Computed values

* PbUO4 in Pbcm, no. 57: r²SCAN hole effective mass along b 0.82 m_e, hole mass along the a-axis 0.88 m_e, hole effective mass along the c axis 1.3 m_e
* TiVO4 in P21/c, no. 14: HSE06 calculated Eg 2.37 eV
* Na4IrO4 in I4/m: r2SCAN with spin–orbit coupling magnetic anisotropy constant K 20.1 MJ/m³, E_MCA 15 meV per magnetic atom
* Ta2FeCoIr2Zn2 in P-4m2, no. 115: r²SCAN number of electrons in occupied 5d states per Ta atom 4.1, EF-referenced center of mass of the occupied Ta 5d partial DOS -3.16 eV, number of electrons in occupied 3d states per Fe atom 6.9, EF-referenced center of mass of the occupied Fe 3d partial DOS -1.95 eV, number of electrons in occupied 3d states per Co atom 7.9, EF-referenced center of mass of the occupied Co 3d partial DOS -2.19 eV